DFT results

formula & system & experiment & theory & computed bandgap [eV] \\
\hline
2H-MoTe2 & - & band gap 1.0 eV (indirect, bulk) & PBEsol & 0.69 \\
InSe & 2D sheet & - & PBE & 1.77 \\